ordered ScAs<sub>0.5</sub>Sb<sub>0.5</sub> in P6<sub>3</sub>/mmc | HSE06 | density of states within about 0.2 eV of the Fermi level: 0.134 states/eV per atom
Ru<sub>4</sub>CuGa<sub>5</sub> in P4/mmm | PBEsol | volume: 13.3 Å³/atom
mercury(I) fluoride (HgF) in I4/mmm | r2SCAN+D3(BJ) | energy of formation: -1.35 eV/atom; vs experiment: formation enthalpy -485 kJ/mol for Hg2F2, or -1.26 eV/atom (298 K)
C<sub>6</sub>F<sub>8</sub>O<sub>4</sub> in P-1, +3% [100] uniaxial strain | rVV10 | calculated smallest direct gap: 3.060 eV
Hf<sub>3</sub>Pd<sub>2</sub>Al<sub>3</sub> in P-62m | PBEsol | volume: 17.9 Å³/atom
Sr2Nb2O7 in Cmc21, -2% uniaxial strain along [100] | HSE06 | calculated band gap: 4.33 eV; vs experiment: unstrained Sr2Nb2O7 (layered perovskite, Cmc21): band gap 4.0 eV
potassium metathiosilicate (K<sub>2</sub>SiS<sub>3</sub>) in C2/m | r²SCAN | hole mass (harmonic mean over directions): 2.095 m_e
ordered Cs<sub>0.5</sub>K<sub>2.5</sub>As in P3m1, in the unit cell of CsK<sub>5</sub>P<sub>2</sub> | PET-OMAD-S (machine-learned potential) | shear modulus (Hill average): 8.21 GPa | Young's modulus (Hill average): 21.19 GPa | elastic constant C11: 29.50 GPa | elastic constant C12: 13.89 GPa | elastic constant C13: 7.40 GPa | elastic constant C33: 35.19 GPa
CaPt<sub>2</sub>As in I-42d | HSE06 | volume: 25.3 Å³/atom
Cu<sub>3</sub>SeF<sub>8</sub> in C222 | MS1 | net moment: 0.08 μB/atom
ScPb in Pnma | PBEsol | bulk modulus: 68 GPa
In<sub>2</sub>AlGaTe<sub>4</sub> in Cm | PET-OMAD-S (machine-learned potential) (remark: without LO-TO splitting) | top optical phonon: 303 cm-1